crystal  space group  case  method  adsorption energy of the undissociated H₂O molecule with the r²SCAN meta-GGA [eV]
Zr₉Pb₄N₆(0001)  R-3m  -  r²SCAN  -0.10
Mg2Ni21B6  Fm-3m  (111) surface  r²SCAN  -1.00
AlIr₆Co(112)  P4/mmm  -  r²SCAN  -0.54
Tc₃Ge₂As(001)  P2₁2₁2₁  -  r²SCAN  -0.84
Ni₅Co₂(201)  C2/c  -  r²SCAN  -0.50
PbLa3Sb4Se4S8  P1  (001) surface  r²SCAN  -0.92
Cu₄₉TcGe₆(001)  Pmm2  -  r²SCAN  -0.78
W₂Si(211)  I4/mcm  -  r²SCAN  -1.05